Task: estimate the r²SCAN result for cubic Al$_3$MgSi$_5$ (P$\bar{4}$3m, #215).
Answer: shear modulus 28 GPa and Young's modulus 75 GPa

Task: estimate the r²SCAN result for monoclinic CuAgSb$_2$Se$_4$ (P2$_1$/m, #11).
Answer: shear modulus 16 GPa and Young's modulus 42 GPa

Task: estimate the r2SCAN+rVV10 result for trigonal Se$_9$S (P3$_1$21, #152).
Answer: shear modulus 11 GPa and Young's modulus 28 GPa

Task: estimate the GGA-PBEsol result for monoclinic Sc$_7$O$_2$N$_5$ (C2/m, #12).
Answer: shear modulus 159 GPa and Young's modulus 380 GPa